CaMgYZn(110) (F-43m, No. 216), 5.2 Å film by AM05 → near-Fermi-level density of states (DOS, window half-width ≈ 0.2 eV) 0.656 states/eV per atom
Br2Cl2MgRb2 (I4/mmm, No. 139) by vdW-DF-cx → harmonic average of the effective mass of holes over crystal directions 2.027 m₀